Simulation summary

4H-SiC (space group P6₃mc) in which Be replaces 2.78% of the Si atoms (1.3×10²¹ cm⁻³) (periodic supercell, dopant charge state q = 0, h site next to 4 C, undoped r2SCAN cell parameters, site point group 3m, SOC not included) was studied in HSE06 on r²SCAN geometries (remark: not checked against measurements; another form is close in energy, and other methods may prefer it; its carriers are neither clearly free nor bound; the valence band edge is ill-defined), where its doping-induced energy shift of the lowest VBM sublevel, minority spin equals -0.195 eV, its spectral weight of the lowest sublevel of the split VB edge for minority spin equals 53 %, its shift due to doping of the second-lowest minority-spin level arising from the splitting of the valence band maximum (VBM) equals 0.681 eV and its minority-spin spectral weight carried by the second-lowest level arising from the splitting of the valence band maximum (VBM) equals 45 %.
Si_Ti-doped TiO2 anatase (I41/amd) at 3.12% Ti-site occupancy (9.1×10^20 cm^-3) (periodic dopants in charge state q = 0, undoped lattice parameters from r2SCAN, w/o SOC) was studied in r²SCAN (remark: not checked against measurements), where its Ev(doped) − Ev(undoped) for the lowest sublevel of the split edge equals -0.051 eV, its SW of the lowest VBM sublevel equals 45 %, its doping-induced shift of the second-lowest VBM-derived level equals 0.102 eV and its SW of the 2nd-lowest VBM sublevel equals 50 %.
wz-CdS (P6_3mc) with 1.39% Br substitution on the S sublattice, 2.8×10²⁰ cm⁻³ (periodic dopant array, charge state q = 0, cell fixed to the undoped r2SCAN+rVV10 lattice, no SOC) was studied in LAK on r²SCAN geometries (remark: not checked against measurements), where its Ev(doped) − Ev(undoped) for the lowest sublevel of the split edge equals -0.244 eV, its SW of the lowest VBM sublevel equals 9 %, its doping-induced shift of the second-lowest VBM-derived level equals 0.003 eV and its SW of the 2nd-lowest VBM sublevel equals 90 %.
Within r²SCAN, AlP (F-43m) with 6.25% of the Al atoms replaced by Cd (1.5×10²¹ cm⁻³) (periodic dopants in charge state q = 0, undoped lattice parameters from r2SCAN, w/o SOC) (remark: not checked against measurements) is found to have an Ev(doped) − Ev(undoped) for the lowest sublevel of the split edge of -0.488 eV, a SW of the lowest VBM sublevel of 18 %, a doping-induced shift of the second-lowest VBM-derived level of 0.223 eV and a SW of the 2nd-lowest VBM sublevel of 77 %.
hexagonal AlN (P63mc) with Se substituting for 2.78% of the N atoms (1.3×10²¹ cm⁻³) (periodic array of neutral dopants, undoped r2SCAN lattice, site symmetry m, no SOC) was studied in HSE06 on r²SCAN geometries (remark: not checked against measurements), where its ΔE_VBM (doped − undoped, lowest sublevel, maj. spin) equals -0.547 eV, its spectral weight, lowest split VBM level (majority spin) equals 11 %, its shift due to doping of the second-lowest majority-spin level arising from the splitting of the valence band maximum (VBM) equals 0.045 eV and its VBM spectral weight in the second lowest of its split levels (majority spin) equals 85 %.
Within LAK on r²SCAN geometries, P-doped In2O3 (Ia-3, 6.25% of In sites substituted, 1.9×10²¹ cm⁻³) (dopants: neutral and periodic, site neighbors: 6 O, lattice: undoped r2SCAN, site symmetry: 2, SOC: off) (remark: not checked against measurements; the host is distorted throughout the cell; the valence band edge is ill-defined) is found to have an Ev(doped) − Ev(undoped) for the lowest sublevel of the split edge of -0.394 eV, a SW of the lowest VBM sublevel of 21 %, a doping-induced shift of the second-lowest VBM-derived level of -0.207 eV, a SW of the 2nd-lowest VBM sublevel of 19 %, a change on doping of the energy of the third-lowest level split off the valence band edge of -0.032 eV and a spectral weight of the third-lowest level into which the valence band edge splits of 16 %.
Within r²SCAN on r²SCAN+rVV10 geometries, 2H-MoS2 (P63/mmc) with Zr on 4.17% of the Mo sites (7.7×10²⁰ cm⁻³) (bulk layered crystal, periodic array of neutral dopants, at the undoped r2SCAN+rVV10 lattice, no spin-orbit coupling) (remark: not checked against measurements; its carriers just fill a band of the ordered array, and might be free in a random alloy) is found to have an Ev(doped) − Ev(undoped) for the lowest sublevel of the split edge of -0.694 eV, a SW of the lowest VBM sublevel of 10 %, a doping-induced shift of the second-lowest VBM-derived level of 0.119 eV and a SW of the 2nd-lowest VBM sublevel of 88 %.